Within MACE-MPA-0 (machine-learned potential), PtNi2 (I4/mmm, no. 139) (remark: without LO-TO splitting) is found to have a top zone-centre optical mode of 240 cm⁻¹.